YAsS [Pnma] by PBEsol => enthalpy of formation -1.66 eV atom⁻¹
CdHg2Te3 [Cc] by r2SCAN+D3(BJ)-ATM+SOC (remark: doubtful: it includes the strain energy of another functional's geometry) => enthalpy of formation -0.31 eV atom⁻¹
AgAs3Ge2 [Cc] by r2SCAN-L (remark: doubtful: it includes the strain energy of another functional's geometry) => enthalpy of formation 0.04 eV atom⁻¹
ordered Cs0.75K0.25VN2 [P-4m2] by PBEsol => enthalpy of formation -0.88 eV atom⁻¹
PtCoRh4Al6 intermetallic [Amm2] by HSE06 (remark: doubtful: it includes the strain energy of another functional's geometry) => enthalpy of formation -1.14 eV atom⁻¹
ordered Hf1.5Zr0.5CN [R3m] by PBEsol => enthalpy of formation -1.50 eV atom⁻¹
CaSeSr5Te5 [Cm] by r²SCAN => enthalpy of formation -2.06 eV atom⁻¹
TiNb5Co6 [Immm] by PET-OMat-S (machine-learned potential) => enthalpy of formation -0.16 eV atom⁻¹
gold bismuth oxide (AuBiO2) [P21/m] by HSE06 => enthalpy of formation -0.67 eV atom⁻¹
anticotunnite magnesium silicide by r2SCAN+D4 (remark: doubtful: it includes the strain energy of another functional's geometry) => enthalpy of formation -0.13 eV atom⁻¹ [expt.: Mg2Si (cubic, Fm-3m): formation enthalpy -63.59 kJ/mol]
Au12Ge [Im-3] by r²SCAN => enthalpy of formation 0.08 eV atom⁻¹
MgRh4Zn3 [R-3m] by PBEsol => enthalpy of formation -0.38 eV atom⁻¹
VZn5Pt3 [Imm2] by r2SCAN+rVV10 => enthalpy of formation -0.44 eV atom⁻¹
Au3Ag2In intermetallic [Pmmn] by OFR2 (remark: doubtful: it includes the strain energy of another functional's geometry) => enthalpy of formation -0.09 eV atom⁻¹
ordered Mg0.5Cd0.5I2 [P2/m], freestanding sheet, 1 ML by LDA => enthalpy of formation -1.23 eV atom⁻¹
CoPTe [Pbca] by r2SCAN+rVV10 => enthalpy of formation -0.33 eV atom⁻¹